Formula	Symmetry	Theory	Result	experiment
6H-CdI2	P3m1, trigonal	G0W0+BSE	binding energy of the lowest direct exciton 0.430 eV; refractive index at 589 nm with excitons 2.448	CdI2 (phase not stated): exciton binding energy = 0.41 eV (single crystal, metastable exciton X2 near 6 eV, above the fundamental edge, reflectivity), refractive index = 2.7 (at 600 nm)
Li5H4F	R-3m, rhombohedral	HSE06+BSE	binding energy of the lowest direct exciton 0.449 eV; energy of the lowest bright exciton 4.267 eV; refractive index at 589 nm with excitons 2.108	-